DFT results

Na₂CdSnS₄ (space group I4̄) by r²SCAN => minimum swap energy ΔE_swap over pairs of unlike atoms 0.56 eV
NbCuSi (space group P4/nmm) by r²SCAN => minimum swap energy ΔE_swap over pairs of unlike atoms 2.14 eV
Co₃Ga (space group P6₃/mmc) by r²SCAN => minimum swap energy ΔE_swap over pairs of unlike atoms 0.05 eV
Fe₃Sn₄ (space group C2/m) by r²SCAN => minimum swap energy ΔE_swap over pairs of unlike atoms 1.36 eV
NiAs-type NiBi by r²SCAN (remark: another defect is cheaper) => minimum swap energy ΔE_swap over pairs of unlike atoms 3.71 eV
Ni₅ZrO₄(BO₃)₂ (space group Pnma), elements: metals by r²SCAN+U => minimum swap energy ΔE_swap over pairs of unlike atoms 0.68 eV
ordered Bi₂Te₂.₅S₀.₅ (space group R3̄m), elements: metals by r²SCAN+rVV10 => minimum swap energy ΔE_swap over pairs of unlike atoms 1.39 eV
Sc₆Te₂Se (space group C2/m) by r²SCAN => minimum swap energy ΔE_swap over pairs of unlike atoms 2.33 eV
YMn₂Ge₂ (space group I4/mmm) by r²SCAN => minimum swap energy ΔE_swap over pairs of unlike atoms 2.39 eV
CoAl₅ (space group I4/mcm) by r²SCAN => minimum swap energy ΔE_swap over pairs of unlike atoms 2.25 eV
YCoGe (space group Pnma) by r²SCAN => minimum swap energy ΔE_swap over pairs of unlike atoms 1.87 eV
ThMn₂Si₂ (space group I4/mmm) by r²SCAN => minimum swap energy ΔE_swap over pairs of unlike atoms 2.64 eV
Mn₃Al (space group Fm3̄m) by r²SCAN => minimum swap energy ΔE_swap over pairs of unlike atoms 0.34 eV
Zr3AlC2 MAX phase (space group P63/mmc) by r²SCAN => minimum swap energy ΔE_swap over pairs of unlike atoms 3.29 eV
half-Heusler MnNiAs by r²SCAN => minimum swap energy ΔE_swap over pairs of unlike atoms 1.59 eV
Ba₂Ni₂Ga (space group R3̄m) by r²SCAN+rVV10 => minimum swap energy ΔE_swap over pairs of unlike atoms 0.58 eV
TcAl2 (space group Immm) by r²SCAN => minimum swap energy ΔE_swap over pairs of unlike atoms 0.59 eV
LaCoNi₄ (space group Cmmm), elements: metals by r²SCAN => minimum swap energy ΔE_swap over pairs of unlike atoms 0.10 eV
ErAl₂Ge₂ (space group P3̄m1) by r²SCAN => minimum swap energy ΔE_swap over pairs of unlike atoms 1.51 eV
Cr3GaN (space group P-4m2) by r²SCAN => minimum swap energy ΔE_swap over pairs of unlike atoms 2.32 eV
Zr₂TiRh₃ (space group Immm) by r²SCAN => minimum swap energy ΔE_swap over pairs of unlike atoms 0.48 eV
Ti₄VGe₃ (space group P3̄1m), elements: metals by r²SCAN => minimum swap energy ΔE_swap over pairs of unlike atoms 0.15 eV
CdAl₄Sb₄S (space group R3m) by r²SCAN+rVV10 => minimum swap energy ΔE_swap over pairs of unlike atoms 0.69 eV
CuHg₂AlSe₄ (space group I4̄) by r²SCAN => minimum swap energy ΔE_swap over pairs of unlike atoms 0.24 eV
Tl₂BeGeTe₄ (space group I4̄2m) by r²SCAN => minimum swap energy ΔE_swap over pairs of unlike atoms 0.35 eV
Zr3Al (space group Pm-3m) by r²SCAN => minimum swap energy ΔE_swap over pairs of unlike atoms 1.53 eV
Hf₃CoGe₃ (space group C2/m) by r²SCAN => minimum swap energy ΔE_swap over pairs of unlike atoms 1.27 eV
Ca₂CuZn₂P₃ (space group P6₃/mmc) by r²SCAN => minimum swap energy ΔE_swap over pairs of unlike atoms 0.47 eV
CuZnGaS₃ (space group I4̄2d), elements: metals by HSE => minimum swap energy ΔE_swap over pairs of unlike atoms 0.31 eV
Ga₄SnSb₂Se (space group I4̄2m) by r²SCAN+rVV10 => minimum swap energy ΔE_swap over pairs of unlike atoms 0.24 eV
Zr₄AgN₂ (space group Cmcm) by r²SCAN => minimum swap energy ΔE_swap over pairs of unlike atoms 3.75 eV
Mg3InN (space group Pm-3m) by r²SCAN => minimum swap energy ΔE_swap over pairs of unlike atoms 2.19 eV